DFT results

DFT-LDA gives L10 NiFe (under an applied pressure of 15 GPa) (remark: without LO-TO splitting) a top zone-centre optical mode of 336 1/cm.